DFT results

ordered In0.875Al0.125P (F-43m), H_i
functional: r²SCAN+rVV10
H binding energy (one added atom): -1.67 eV
ΔV_rel(H_i): 7.2 Å³
net cell magnetic moment change ΔM for one added H atom: 1 μ_B

Ti4MoC4 (titanium molybdenum carbide) (I4/m), H_i
functional: r2SCAN meta-GGA
H binding energy (one added atom): 0.76 eV
ΔV_rel(H_i): -0.2 Å³
net cell magnetic moment change ΔM for one added H atom: 0.00 μ_B